Simulation summary

[DFT-HSE06] MgO (Fm-3m), Pb on Mg's site, charge +2: isotropic on-site force constant of Pb = 29.6 eV/Å²